Computed values

CaMg₃Te₄ (Pm-3m) / revM06 (remark: doubtful: it includes the strain energy of another functional's geometry) / energy of mixing from CaTe and MgTe in the Fm-3m structure: 51.67 meV/atom